Computed values

AlH(CH₃)₂Cl* + NiCl* → AlH(CH₃)Cl* + Ni(CH₃)Cl* step on the (110) surface of NiAl with mixed Al/Ni termination | RPBE//rev-vdW-DF2 (remark: this method puts whole depositions too far uphill) | reaction energy E_rxn, non-interacting separate adsorbates -0.68 eV
amorphous Al2O3 with 7.2 OH per nm², carrying the product of O-H* + Mo(NMe2)4 → O-Mo(NMe2)3* + HNMe2, reaction Mo(NMe2)3* + H2 → MoH(NMe2)2* + HNMe2, 1.11 nm² cell | HSE06-D3(BJ)//r2SCAN+rVV10 (remark: not checked against measurements; a structure isn't fully relaxed; one patch of a glass that a learned potential made; the path was followed in a higher electronic state; the precursor's own reaction is doubtful; the slab has a lower form) | E(adsorbed products) − E(separated reactants) -0.93 eV
the reaction Mo(cyclo[CCHCHCHCHCH])(C6H6)* → Mo(C6H6)* + cyclo[CCHCHCHCHCH]* on Mo(111) | optB88-vdW//rev-vdW-DF2 (remark: this method puts whole depositions too far uphill) | reaction energy E_rxn, non-interacting separate adsorbates -0.17 eV
surface reaction CH₂CCHCCH₂* → CH₂CCHCCH* + H* on the Si-terminated PtSi(011) surface (axes b < a < c) | r2SCAN+rVV10//rev-vdW-DF2 (remark: not checked against measurements) | reaction energy E_rxn, non-interacting separate adsorbates -0.28 eV
reaction Rh(EtCp)(cod)* → Rh(cyclo[CCH2CH2CHCHCH2CH2CH])(EtCp)* + H* on Rh(211), cod: 1,5-cyclooctadiene | rev-vdW-DF2 (remark: this method puts whole depositions too far uphill) | reaction energy E_rxn, non-interacting separate adsorbates -0.38 eV
SiCl₃N(CH₃)₂* → N(CH₃)₂* + SiCl₃* on hex. MoSi₂(101̄1) (Si-term.) | optB88-vdW//rev-vdW-DF2 (remark: not checked against measurements) | reaction energy E_rxn, non-interacting separate adsorbates -0.40 eV
the reaction RuCp2* → Ru(Cp)* + (Cp)* on Ru(10-15) | rev-vdW-DF2 (remark: this method puts whole depositions too far uphill) | reaction energy E_rxn, non-interacting separate adsorbates -1.80 eV
a-SiO₂ (4.1 OH/nm²), reaction Ru(chd)(CO)3 → Ru(chd)(CO)2* + CO (Ru(chd)(CO)3 = tricarbonyl(1,3-cyclohexadiene)ruthenium) at a full inhibitor layer of trimethoxy(propyl)silane (bound by Si(nPr)(OMe)3 + H* → SiC5H13O2* + CH4O; 2.8 per nm²), less one molecule per cell,, lateral cell area: 1.45 nm² | rev-vdW-DF2//r2SCAN+rVV10 (remark: not checked against measurements; one patch of a glass that a learned potential made; the separated products may be too high; the slab has a lower form) | ΔE, separated reactants → separated products 0.98 eV
the reaction Si2H6* → 2 SiH3* on Si-terminated CoSi2(111) precovered with 1.8 PF3 per nm², 1.12 nm² cell | optB88-vdW//rev-vdW-DF2 (remark: not checked against measurements) | reaction energy E_rxn, non-interacting separate adsorbates -1.10 eV
the reaction TaF5* → TaF4* + F* on N-terminated ε-TaN(10-11) | optB88-vdW//rev-vdW-DF2 (remark: this method puts whole depositions too far uphill) | reaction energy E_rxn, non-interacting separate adsorbates -1.05 eV
CH₂N(a) → CH₂(a) + N(a) on the Ir(111) facet | RPBE//rev-vdW-DF2 (remark: not checked against measurements) | reaction energy E_rxn, non-interacting separate adsorbates 0.14 eV
BSG dielectric containing four boron atoms per 15 silicon atoms (represented by Si₃₀B₈O₇₂), reaction Si-O + HF → Si-F + H-O of one molecule with one Si-O bond, lowest of all such bonds tested | PBE0-D3(BJ) on r2SCAN+rVV10 geometries (remark: the same calculation in r2SCAN+rVV10 missed its lab check on reaction energies; the glass is a bond-switching model) | reaction energy relative to the gas-phase molecule and the pristine glass (negative = exothermic) -0.93 eV